First-principles data

mono-H-terminated Si(100)-(2×1) (one H bonded to each dimer atom), etch step (*Si)2(*SiH)SiH + HCl(g) → (*Si)2SiHCl + *SiH2 (HCl breaking the Si-Si dimer bond), 1.18 nm² cell by ωB97M-V//r2SCAN+rVV10 (remark: r2SCAN+rVV10 missed its lab check on barriers) → activation barrier (from the adsorbed state) 1.51 eV, transition-state energy (relative to the separated reactants) 1.36 eV, reverse barrier 2.38 eV, overall barrier (largest rise from any state to a later one) 1.51 eV
α-cristobalite SiO₂(101) with single silanols (one OH per surface Si) at 4.9 per nm², reaction O-Zr(NMe2)3* + H2O + H2O → O-Zr(NMe2)2(OH)* + HNMe2 + H2O (co-reactant's ligand exchange; following O-H* + Zr(NMe2)4 → O-Zr(NMe2)3* + HNMe2; the grafted Zr is bonded to one O and one OH of the surface), 1.63 nm² cell by r2SCAN+rVV10 (remark: this method missed its lab check on barriers; a barrierless path may exist) → activation barrier (from the adsorbed state) 0.21 eV, transition-state energy (relative to the separated reactants) -1.15 eV, reverse barrier (from the adsorbed products) 0.61 eV, overall barrier (largest rise from any state to a later one, desorption included) 1.16 eV